Q: What does r²SCAN give for WSTe (F-43m)?
A: The density ρ is 8.387 g/cm³, the avg. NN distance rNN is 2.529 angstrom, the unit-cell parameter a is 10.29 angstrom and the mean distance d_avg of the 3 nearest atoms from the W site is 2.368 angstrom.